Q: What does r2SCAN give for NdCrOS2 (C2/m)?
A: The shear modulus μ is 63.3 GPa, the modulus of elasticity is 161 GPa, the Poisson's ratio is 0.27, the ρ$_{calc}$ is 5.44 g/cc, the bulk modulus of elasticity is 115 GPa and the elastic anisotropy (universal index) is 0.07.

Task: estimate the r²SCAN+rVV10 result for Be$_{2}$YCsBr$_{8}$ (R-3).
Answer: in-plane electron effective mass m*$_{ab}$ 2.2 m_0 and effective mass of electrons along the crystallographic c axis 21 m_0

Q: What does r2SCAN give for Ir$_{2}$CaAs$_{2}$ (P4/nmm)?
A: The V$_{zz}$ at the Ca nucleus is 0.49 ×10²¹ V/m², the η$_{Q}$(Ca) is 0.00, the absolute value of the nuclear quadrupole coupling constant of calcium is 0.484 MHz and the Ca NQR frequency ν$_{NQR}$ (highest line) is 0.104 MHz.

Q: What does r2SCAN give for Ru-99 Mossbauer data on Ru$_{2}$AgSrO$_{8}$ (C2/m)?
A: The isomer shift at Ru nuclei with respect to a metallic Ru absorber is 0.53 mm/s, the quadrupolar coupling constant at the Ru nucleus is 0.13 mm/s, the V$_{zz}$ at the Ru nucleus is 1.67 ×10²¹ V/m² and the η$_{Q}$(Ru) is 0.35.